r2SCAN+rVV10 predicts that As2Ni5Sn (I4/mmm) has a net magnetic moment μ of 0.00 μB per atom.

DFT-r2SCAN predicts that Sb2Sc3Sn (Cmcm) has a net magnetic moment μ of 0.00 μB per atom.

DFT-r2SCAN predicts that O4VZr (C2/c) has a net magnetic moment μ of 0.00 μB per atom.

rev-vdW-DF2 predicts that Cs6HgO2 (P-31m) has a net magnetic moment μ of 0.00 μB per atom.

DFT-HSE06 predicts that LuScN2 (R-3m) has a net magnetic moment μ of 0.00 μB per atom.

DFT-HSE06 predicts that AgCuIn10S16 (P-4m2) has a net magnetic moment μ of 0.00 μB per atom.

DFT-r2SCAN gives Tm5Cd3 (P63/mcm) (remark: 4f moments left out) a net magnetic moment μ of 0.00 μB per atom.

rev-vdW-DF2 predicts that CsNO2 (P3121) has a net magnetic moment μ of 0.00 μB per atom.